When AcMn2PaO8 (space group I-4) is calculated with r2SCAN+U, the density-of-states mass of conduction electrons is 12 m₀, the electron effective density of states (Nc) at 300 K is 1e+21 per cm³, the separation between the lowest conduction band and the next one of the same spin is 0.01 eV, the valence-band hole effective mass is 3.5 m₀, the DOS effective mass m*$_{DOS}$ (holes) is 8.5 m₀ and the valence band effective density of states N$_v$ at 300 K is 6.3e+20 per cm³.

We ran r2SCAN+U on AgZnCrF$_6$ (space group P$\bar{3}$1c, No. 163) and found that its density-of-states mass of conduction electrons is 0.40 m₀, its electron effective density of states (Nc) at 300 K is 6.4e+18 per cm³, its separation between the lowest conduction band and the next one of the same spin is 0.29 eV, its opposite-spin CB edge relative to the overall CB minimum is 0.09 eV, its valence-band hole effective mass is 7.7 m₀ and its DOS effective mass m*$_{DOS}$ (holes) is 7.8 m₀.

When RhSBr (space group F$\bar{4}$3m, No. 216) is calculated with r²SCAN, the density-of-states mass of conduction electrons is 0.97 m₀, the electron effective density of states (Nc) at 300 K is 2.4e+19 per cm³, the energy separation to the next conduction band is 0.59 eV, the valence-band hole effective mass is 2.7 m₀, the DOS effective mass m*$_{DOS}$ (holes) is 10 m₀ and the valence band effective density of states N$_v$ at 300 K is 8e+20 per cm³.

When Rb3CeAc3O8 (space group R-3m) is calculated with r²SCAN, the density-of-states mass of conduction electrons is 33 m₀, the electron effective density of states (Nc) at 300 K is 4.7e+21 per cm³, the energy separation to the next conduction band is 0.23 eV, the valence-band hole effective mass is 1.8 m₀, the DOS effective mass m*$_{DOS}$ (holes) is 3.6 m₀ and the valence band effective density of states N$_v$ at 300 K is 1.7e+20 per cm³.